Crystal	Case	Method	Remark	¹⁷O Fermi contact term [MHz]	Principal ¹⁷O hyperfine coupling constant of smallest magnitude [MHz]	Intermediate-magnitude principal value of the ¹⁷O hyperfine tensor [MHz]	¹⁷O hyperfine coupling A_zz (largest-magnitude principal value) [MHz]
amorphous InGaZnO4 of low density (5.53 g/cm³)	O atom (neighbours Ga at 1.83 Å (which has 4 O), Zn at 1.93 Å (4 O), Zn at 1.95 Å (4 O); H at 2.14 Å; 2.14 Å from the defect) at interstitial H (charge 0; as H on metal; nearest metals Zn at 1.8 Å, In at 2.4 Å, Zn at 2.5 Å, In at 2.9 Å and Ga at 3.2 Å)	r²SCAN	a learned potential made the glass; this form is never the stable one in HSE06	-81.0	-48.0	-49.0	-145